Simulation summary

Within GGA-PBEsol, a single molybdenum adatom on Ru(0001) whose surface layer is a quarter Ga (remark: the added element's arrangement is assumed) is found to have a shortest adatom–Ru bond length at the saddle point of the hop with the lowest activation energy of 2.18 Å, a vertical distance above the clean surface's outermost atom at the saddle of the minimum-barrier hop of 1.43 Å, a Bader charge at the saddle point for the most favorable hop of 0.40 e and an unsigned Hirshfeld spin moment of the adatom in the transition state for the easiest hop of 0.00 μ_B.